Calculated properties

Calculations on orthorhombic La3Ge2Si (space group Pnma, no. 62) with HSE yield a calculated band gap of 0.0 eV.
With r²SCAN+rVV10, we obtain for trigonal LaMgAgAs2 (space group P3m1, no. 156) a calculated band gap of 1.0 eV.
With DD-r²SCANH with spin-orbit coupling, we obtain for trigonal Ba3LaH9 (space group P3m1, no. 156) a calculated band gap of 3.4 eV.
Calculations on monoclinic Na3SbO4 (space group P2/c, no. 13) with HSE yield a calculated band gap of 4.2 eV.
With HSE06+D3, we obtain for tetragonal Pr2SeS2 (space group I-42d, no. 122) (remark: 4f levels left out) a calculated band gap of 2.2 eV.
With r²SCAN+rVV10, we obtain for trigonal Ti3O (space group P-31c, no. 163) a calculated band gap of 0.0 eV.
Calculations on tetragonal SrSnAs2 (space group I4/mcm, no. 140) with HSE yield a calculated band gap of 0.4 eV.
With HSE, we obtain for HgZnSe2 (space group I-42d) a calculated band gap of 1.0 eV.
With r²SCAN, we obtain for monoclinic CaSm2Ga2O7 (space group Cc, no. 9) (remark: 4f levels left out) a calculated band gap of 4.6 eV.
Calculations on trirutile Ta2VO6 with r²SCAN+rVV10 yield a calculated band gap of 0.5 eV.
With HSE, we obtain for triclinic NaFe2(AsO4)(SO4)2 (space group P-1, no. 2) a calculated band gap of 3.8 eV.
With HSE, we obtain for P15S2 (space group P21/c) a calculated band gap of 1.4 eV.
Calculations on tetragonal BaSr2Ti2O7 (space group I4/mmm, no. 139) with HSE yield a calculated band gap of 3.4 eV.
With r²SCAN, we obtain for tetragonal YTiSiH (space group P4/nmm, no. 129) a calculated band gap of 0.0 eV.
With HSE, we obtain for rhombohedral MgBe2S3 (space group R3m, no. 160) a calculated band gap of 3.5 eV.
With r²SCAN+U, we obtain for Sr9Ti6O20(O2) (space group P2/m) a calculated band gap of 1.9 eV.